Crystal  Symmetry  Case  Functional  Remark  Result
pair of neutral Tc and In atoms in vacuum  -  lowest state found, V(r)/(Z_1Z_2e²/4πε_0r)  scalar-relativistic r2SCAN  not checked against measurements  screening function (0.35 Å apart) 0.0962; screening function (0.4 Å apart) 0.0753; screening function (0.45 Å apart) 0.0606; screening function (0.5 Å apart) 0.0499; screening function (0.6 Å apart) 0.0343; screening function (0.7 Å apart) 0.0232
amorphous In-Ga-Zn oxide (In:Ga:Zn = 3:1:2)  -  O atom (bonded to 1 In, 1 Ga and 1 Zn; to 2 In, 1 Ga and 1 Zn without the defect; 2.85 Å from the defect) at an O vacancy (charge 0; the missing O was bonded to 1 In, 2 Ga and 1 Zn; nearest metals In at 1.7 Å, Ga at 2.0 Å, Zn at 2.1 Å, Ga at 2.2 Å and In at 3.7 Å)  r2SCAN  not checked against measurements; a learned potential made the glass; it may ionize in a larger cell; with the core hole its sign may differ  initial-state O 1s binding-energy shift (relative to its element's mean in the defect-free film) -0.55 eV; initial-state O 1s binding-energy shift (relative to the same atom without the defect) -0.27 eV
Al(CH$_3$)$_2$ClI on Al-terminated gamma-TiAl(110)  -  -  rev-vdW-DF2  -  shortest bond from adsorbate Cl to surface Al 2.42 Å; shortest bond from adsorbate I to surface Al 2.81 Å; Al-C bond length within the adsorbate 1.96 Å; Al-Cl bond length within the adsorbate 2.31 Å; Al-I bond length within the adsorbate 2.72 Å
MoF$_3$ on Si-terminated hexagonal MoSi$_2$(10-11)  -  -  RPBE//rev-vdW-DF2  the same calculation in rev-vdW-DF2 missed its lab check; the surface itself rearranges; a bond is so stretched that an adsorbate may be little more than its pieces; some starts fell apart, so it may be short-lived  adsorption energy (negative if bound) -2.58 eV; formation energy (against Mo(s), HF(g) and H2(g)) -1.63 eV
polar o-phase (Pca21) Hf$_{0.75}$Zr$_{0.25}$O$_2$ containing uncompensated O vacancies at a site concentration of 1.56%  -  unstressed, disorder represented by a single Hf$_{24}$Zr$_8$O$_{63}$ quasirandom cell  r2SCAN+rVV10  -  volume per cation site 33.24 Å³; mean polar displacement of the anions from their fluorite sites 0.294 Å
initially bare a-Al$_2$O$_3$ with 14.4 HCl adsorbed per nm²  -  lateral cell area of 1.11 nm²  RPBE//r2SCAN+rVV10  a rebuilt layer, which a real surface needn't reach; one patch of a glass that a learned potential made  shift of the vacuum level from the unmodified surface (against the potential deep in the slab) 0.47 eV
monoclinic hafnium zirconium oxide (HfZrO$_4$)  No. 7  C-for-O substitution (CO), polar orthorhombic phase, Hf and Zr in alternate (001) planes, charge +3, spin 1/2, on the O site with 2 Hf and 2 Zr at a mean 2.19 Å, about C1 symmetry, nucleus: O with 2 Zr at 2.12 to 2.30 Å and 2 Hf at 2.12 to 2.33 Å, 2.76 Å from the atom with the most spin  DD-PBE0 on HSE06 geometries  -  isotropic ¹⁷O hyperfine coupling a -12.4 MHz; axial ¹⁷O hyperfine coupling b (A∥ = a + 2b) -4.64 MHz; net spin on the atom (in its Voronoi cell) 0.032 electrons
gas-phase DEA channel SiCl$_2$(NH$_3$) + e⁻ → SiCl(NH$_3$)⁻ (as loosely bound fragments) + Cl  -  -  PBE0-D3(BJ)//ωB97X-D3(BJ)  not checked against measurements  thermochemical threshold energy at 0 K 3.79 eV
low-density amorphous InGaZnO$_4$ (4.75 g/cm³)  -  In atom (bonded to 6 O; 3.32 Å from the defect) at interstitial H (charge -1; as H on metal; nearest metals In at 1.9 Å, Zn at 1.9 Å, In at 2.3 Å, Ga at 3.1 Å and In at 3.3 Å)  r2SCAN  such values missed their lab check, which had only other elements; a learned potential made the glass; usually not the lowest form at this charge; includes a lasting rearrangement of the glass  quadrupole coupling C_Q of ¹¹⁵In -136 MHz; field-gradient asymmetry η 0.32
α-cristobalite SiO$_2$(101) slab bearing 4.9 single silanols (≡Si-OH) per square nanometer of surface  -  band of the bend of OH bonded to Si (mixed with the motion of the slab's own bonds; one mode per cell) at the reacting site before the step O-MoCl4* + H2O → O-MoCl3(OH)* + HCl (earlier: MoCl5 binds at O-H and loses Cl as HCl), lateral cell size 1.6 nm²  PBEsol  such values missed their lab check in r2SCAN+rVV10  harmonic wavenumber 983 cm-1
β-Si$_3$N$_4$  -  O-for-N substitution (ON), Wyckoff 2c, CN = 3 (Si), d$_{avg}$ = 1.73 Å  DD-RSH-CAM  this method missed its lab check  transition level above valence band (+1/-1) 4.64 eV; transition level below conduction band (+1/-1) 2.25 eV
monoclinic HfO$_2$  No. 14  Sn-for-Hf substitution (SnHf), total spin moment of 0 μB in the 0 charge state and 1 μB in the -1 charge state  DD-r2SCAN  one charge is never the lowest (negative U)  mass-weighted displacement ΔQ between the charge states (0/-1) 2.15 amu^½ Å; largest displacement of an atom between the charge states (0/-1) 0.20 Å
SiCl$_4$* → SiCl$_3$* + Cl* on W(110)  -  -  harmonic transition-state theory on r2SCAN+rVV10//rev-vdW-DF2  the same calculation in rev-vdW-DF2 missed its lab check on barriers; the saddle is mainly another motion than the bond's breaking  log10 of the forward rate constant in s⁻¹ (200 °C) 11.6; log10 of the forward rate constant in s⁻¹ (300 °C) 11.7; log10 of the forward rate constant in s⁻¹ (400 °C) 11.8; log10 of the backward rate constant in s⁻¹ (300 °C, per site at unit coverages) -12.7; log10 of the reaction probability per collision from the gas (300 °C) 0.0
O-precovered Mo(110) (θ_O = 0.5 ML, 2×1, threefold hollows) after F adsorption to a coverage of 10.7 nm⁻²  -  reaction F(g) → F(surface), lateral cell area of 1.12 nm²  RPBE//r2SCAN+rVV10  r2SCAN+rVV10 missed its lab check; a rebuilt layer, which a real surface needn't reach  mean reaction energy (from zero up to this coverage) -4.00 eV
tetragonal hafnium germanide (Hf$_2$Ge)  No. 140  structure optimized with r2SCAN  HSE06  -  mean Fermi velocity 6.54 ×10⁵ m/s
O vacancy with added Cl near the amorphous HfO$_2$/amorphous In$_2$O$_3$ interface  -  2.4 Å into the a-In$_2$O$_3$ from interface 1  HSE06  one site in one model; shallow levels aren't counted; includes a wider rearrangement of the stack  stable charge with the Fermi level at the VBM of amorphous In2O3 3 e; stable charge with the Fermi level at the CBM of amorphous In2O3 1 e